Within HSE12s, a neutral Ca-on-Sn antisite in Ca2ZnSn in P4/mmm (32-atom cell) is found to have a density of states within about 0.4 eV of the Fermi level of 0.347 states/eV per atom.

Within revTPSS, an iron substitutional on cobalt (site 2 of 2) in tetragonal Ti₂IrCo₂PtAl₂ in P4̄m2 (Fe doping level: 25%) is found to have a density of states within about 0.4 eV of the Fermi level of 0.408 states/eV per atom, a spin polarisation near the Fermi level of 62.86 %, a net spin moment of the cell of 5.015 μB and a largest spin moment on one atom of 1.246 μB.

Rh substituting for Cu in triclinic CuWO4 in P-1 (1 in 4) was studied in PBEsol (remark: not the ground state), where its density of states within about 0.4 eV of the Fermi level equals 0.355 states/eV per atom, its spin polarisation near the Fermi level equals -59.58 %, its net spin moment of the cell equals 2 μB and its largest spin moment on one atom equals 0.492 μB.

Within r2SCAN+SOC, monoclinic Y₄GeBiTe₂ in P2/m is found to have a density of states within about 0.4 eV of the Fermi level of 0.289 states/eV per atom.